Computed values

formula & symmetry & functional & result \\
\hline
SnCu$_4$Ni & Pmmn & r2SCAN & Ni 3d projected DOS at the Fermi level (states/eV per Ni atom) 0.80; Cu 3d projected DOS at the Fermi level (states/eV per Cu atom) 0.12; Sn 5s projected DOS at the Fermi level (states/eV per Sn atom) 0.086; Sn 5p projected DOS at the Fermi level (states/eV per Sn atom) 0.54 \\
PtMo$_2$WN & P4/mmm & r2SCAN & average net Bader charge per W atom 1.06 e; average net Bader charge per Mo atom 0.95 e; average net Bader charge per Pt atom -1.27 e; average net Bader charge per N atom -1.70 e \\
Na5Co2S4Br & I4mm & r2SCAN & elastic stiffness C11 62.1 GPa; elastic stiffness C12 23.3 GPa; elastic stiffness C13 22.2 GPa; elastic stiffness C33 63.8 GPa; elastic stiffness C44 16.4 GPa; elastic stiffness C66 16.6 GPa \\
AlNi$_2$Sc$_2$ & C2/c & r2SCAN & distance between nearest nickel atoms 2.34 Å; closest Ni–Al contact distance 2.44 Å; closest Sc–Ni contact distance 2.64 Å \\